Formula, Space group, Case, Method, Remark, Result
trigonal LaAu2ZnGe2, "P-3m1, trigonal", -, r2SCAN, -, V/N 20.0 Å³/atom
tetragonal Y2PdAg, "P4/mmm, tetragonal", -, LDA+U, doubtful, density of electronic states g(E) within roughly 0.2 eV on either side of the Fermi level 0.714 states/eV per atom
tetragonal TlBi, "P4/mmm, tetragonal", -, sX-LDA, -, density of electronic states g(E) within roughly 0.4 eV on either side of the Fermi level 0.456 states/eV per atom
trigonal CaLaIrCu, "P3m1, trigonal", -, PBEsol, -, θD from elastic constants 215.4 K
trigonal Al4N3P, "P3m1, trigonal", pressure: 12 GPa, LDA, -, density of electronic states g(E) within roughly 0.2 eV on either side of the Fermi level 0.124 states/eV per atom
rhombohedral BaAuH3, "R3m, rhombohedral", -, PBEsol, doubtful: two programs disagree under PBEsol, static dielectric constant κ 23.7
SrHfP2O8, C2/m, -, r2SCAN, -, effective mass of electrons 1.63 m_e
TaVAl, Imma, -, r2SCAN+SOC, -, V/N 15.4 Å³/atom
tetragonal ordered MgTe0.5Se0.5, "P4/mmm, tetragonal", -, evGW0@r2SCAN, -, calculated bandgap energy 1.91 eV
LiHf2N3, P-3m1, -, r2SCAN, -, volumetric mass density 9.817 g cm⁻³; mean nearest-neighbour (NN) spacing 2.177 Å; a-axis lattice constant 3.206 Å; c-axis length 7.712 Å; average distance from the Li site to its 6 nearest neighbors 2.357 Å
rhombohedral NiCoGe2Si2, "R3m, rhombohedral", -, HSE06, -, V/N 13.6 Å³/atom
Ru4NiPt3P4, P-43m, -, PBEsol, -, ΔEf -0.51 eV/atom
monoclinic Bi4Te4I3Cl, "Cm, monoclinic", -, PET-OMat-S+D3(BJ) (machine-learned potential), -, K0 21 GPa
monoclinic GaSb2BP4, "Pm, monoclinic", -, MGGAC, -, calculated min. direct gap 1.498 eV
GeSi4C5, I-4m2, -, PET-MAD-S 1.6+D3(BJ) (machine-learned potential), -, arithmetic mean of the Voigt and Reuss shear moduli 172.9 GPa; VRH Young's modulus 405.2 GPa; elastic modulus C11 472.6 GPa; elastic modulus C12 17.51 GPa; elastic modulus C13 128.8 GPa; elastic modulus C33 355.0 GPa
spinel CdRh2O4, -, constrained to the ZnRh2O4 lattice, r2SCAN, -, calculated bandgap energy 1.44 eV
tetragonal LaAuZn2Sn, "I4mm, tetragonal", -, HSE06, -, density of electronic states g(E) within roughly 0.2 eV on either side of the Fermi level 0.351 states/eV per atom
trigonal MgZnMo2N4, "P-3m1, trigonal", -, PBEsol, -, directional harmonic mean hole mass ⟨1/mh*⟩⁻¹ 0.657 m_e
rhombohedral RbAgF2, "R-3m, rhombohedral", -, vdW-DF2, -, K0 25 GPa
tetragonal Rb2AuH5, "I4mm, tetragonal", +3.6% isotropic strain within the (001) plane, PET-MAD-S 1.6+D3(BJ) (machine-learned potential), -, lowest zone-center optical phonon frequency (negative if imaginary) 71.61 cm⁻¹
orthorhombic ordered CaSe0.25Te0.75, "Cmmm, orthorhombic", -1.5% strain applied along the [010] axis, PBEsol, -, "E(ε) − E(0) 2.103 meV per atom; σ (uniaxial, tension positive) -1.559 GPa"
tetragonal InBN2, "P-4m2, tetragonal", +1.5% isotropic strain within the (110) plane, PET-MAD-S 1.6 (machine-learned potential), -, directionally averaged lattice thermal conductivity κL at 300 K 26.64 W/(m K); κph(300 K) perpendicular to the c axis 27.83 W/(m K); lattice thermal conductivity in the c direction at 300 K 24.27 W/(m K); direction-averaged lattice contribution to the thermal conductivity at 300 K with every element isotopically pure 26.79 W/(m K)
trigonal InAl2AsP2, "P3m1, trigonal", -, PET-MAD-S 1.6 (machine-learned potential), -, V/N 23.0 Å³/atom
trigonal Ga2B6N5P3, "P3m1, trigonal", -, PET-OMat-S (machine-learned potential), -, K0 194 GPa